First-principles data

crystal  space group  system  functional  remark  result
tetragonal O$_{3}$SrTi  -  Ag substitutional on Ti, charge -1, spin 1, about C1 symmetry, nucleus: O with 2 Ti at 1.93 to 1.98 Å and 2 Sr at 2.61 to 2.67 Å, 5.85 Å from the atom with the most spin, mean of 2 alike  r²SCAN on HSE06 geometries  some of the distortion may be the host's own; in a test radical the isotropic part was over 25% off the all-electron value  isotropic ¹⁷O hyperfine coupling a -3.30 MHz; axial ¹⁷O hyperfine coupling b (A∥ = a + 2b) -1.18 MHz
beta-Ga$_{2}$O$_{3}$  C2/m  Li substitutional on Ga complexed with a Zr substitutional on Ga, charge +1, spin 1, on the Ga site with 4 O at a mean 1.84 Å and the Ga site with 6 O at a mean 2.00 Å, about C1 symmetry, nucleus: O with 3 Ga at 1.86 to 2.00 Å, 4.95 Å from the atom with the most spin  DD-PBE0 on HSE06 geometries  -  isotropic ¹⁷O hyperfine coupling a -14.8 MHz; axial ¹⁷O hyperfine coupling b (A∥ = a + 2b) -9.99 MHz; quadrupole coupling eQVzz/h of ¹⁷O 4.01 MHz; net spin on the atom (in its Voronoi cell) 0.111 electrons
rutile GeO$_{2}$  P4$_{2}$/mnm  Pd substitutional on Ge, charge -1, spin 1/2, about C2h symmetry, nucleus: O with 2 Ge at 1.84 to 1.86 Å and 1 Pd at 1.99 Å, 1.99 Å from the atom with the most spin, mean of 2 alike  hybrid DFT (HSE06)  -  isotropic ¹⁷O hyperfine coupling a -30.6 MHz; axial ¹⁷O hyperfine coupling b (A∥ = a + 2b) -5.42 MHz; quadrupole coupling eQVzz/h of ¹⁷O 8.81 MHz; field-gradient asymmetry η 0.22; net spin on the atom (in its Voronoi cell) 0.028 electrons; net s spin on the atom (in its PAW sphere) 0.003 electrons
C-type O$_{3}$Y$_{2}$  -  Ca substitutional on Y complexed with a vacancy on the O sublattice, charge 0, spin 1/2, on the Y site with 6 O at a mean 2.28 Å, about C1 symmetry, nucleus: O with 4 Y at 2.26 to 2.33 Å, 2.3 Å from the atom with the most spin  r²SCAN on HSE06 geometries  in a test radical the isotropic part was over 25% off the all-electron value  isotropic ¹⁷O hyperfine coupling a -9.75 MHz; axial ¹⁷O hyperfine coupling b (A∥ = a + 2b) -2.08 MHz
A-La$_{2}$O$_{3}$  -  F substitutional on O complexed with a vacancy on the O sublattice, charge -2, spin 3/2, on the O site with 6 La at a mean 2.73 Å and the O site with 4 La at a mean 2.39 Å, about Cs symmetry, nucleus: O with 4 La at 2.35 to 2.46 Å, 5.98 Å from the atom with the most spin  DD-PBE0 on HSE06 geometries  the ground state is unsure  isotropic ¹⁷O hyperfine coupling a -2.58 MHz; axial ¹⁷O hyperfine coupling b (A∥ = a + 2b) -0.26 MHz; quadrupole coupling eQVzz/h of ¹⁷O -0.44 MHz; net spin on the atom (in its Voronoi cell) 0.008 electrons
rocksalt MgO  -  Au substitutional on Mg, charge +1, spin 1, about Oh symmetry, nucleus: O with 5 Mg at 2.09 to 2.14 Å and 1 Au at 2.17 Å, 2.17 Å from the atom with the most spin, mean of 6 alike  hybrid DFT (HSE06)  -  isotropic ¹⁷O hyperfine coupling a -33.5 MHz; axial ¹⁷O hyperfine coupling b (A∥ = a + 2b) -15.1 MHz; quadrupole coupling eQVzz/h of ¹⁷O -4.95 MHz; field-gradient asymmetry η 0.00; net spin on the atom (in its Voronoi cell) 0.170 electrons; net s spin on the atom (in its PAW sphere) 0.009 electrons
m-HfO$_{2}$  -  Si substitutional on Hf complexed with a Si substitutional on Hf, charge +1, spin 1/2, about C1 symmetry, nucleus: O with 1 Si at 1.75 Å and 2 Hf at 2.27 to 2.59 Å, with the most spin  r²SCAN on HSE06 geometries  in a test radical the isotropic part was over 25% off the all-electron value  isotropic ¹⁷O hyperfine coupling a -81.3 MHz; axial ¹⁷O hyperfine coupling b (A∥ = a + 2b) -79.8 MHz
monoclinic O$_{2}$Zr  -  C substitutional on O complexed with a Ta substitutional on Zr, charge 0, spin 1/2, on the O site with 4 Zr at a mean 2.21 Å, about C1 symmetry, nucleus: O with 3 Zr at 2.05 to 2.18 Å, 2.95 Å from the atom with the most spin  DD-PBE0 on HSE06 geometries  this charge is never the stable one  isotropic ¹⁷O hyperfine coupling a -6.65 MHz; axial ¹⁷O hyperfine coupling b (A∥ = a + 2b) -3.57 MHz; quadrupole coupling eQVzz/h of ¹⁷O -0.61 MHz; net spin on the atom (in its Voronoi cell) 0.024 electrons